Calculated properties

formula & system & theory & remark & result \\
\hline
O vacancy with added NH near the a-HfO$_{2}$/a-In$_{2}$O$_{3}$ interface & a-In$_{2}$O$_{3}$ side of interface 1, d = 0.6 Å & r2SCAN meta-GGA & one site in one model; a lower structure may be missing; includes a wider rearrangement of the stack; not checked against measurements & binding energy (positive if bound) relative to a free NH radical (charge +2 before and after) 2.65 eV \\
O vacancy–NH complex near the amorphous SiO$_{2}$/amorphous InGaZnO$_{4}$ interface (model 2) & a-InGaZnO$_{4}$ side of interface 1, d = 2.3 Å & HSE06 hybrid DFT & one site in one model; includes a wider rearrangement of the stack; not checked against measurements & binding energy (positive if bound) relative to a free NH radical (charge 0 before and after) 5.11 eV \\
O vacancy with added NH near the a-Al$_{2}$O$_{3}$/a-InGaZnO$_{4}$ interface & a-InGaZnO$_{4}$ side of interface 1, d = 0.2 Å & HISS & one site in one model; a lower structure may be missing; the passivant doesn't stay bonded at the defect; includes a wider rearrangement of the stack; not checked against measurements & binding energy (positive if bound) relative to a free NH radical (Fermi level at the VBM of amorphous InGaZnO4) 6.79 eV; binding energy (positive if bound) relative to a free NH radical (Fermi level at mid-gap of amorphous InGaZnO4) 3.23 eV \\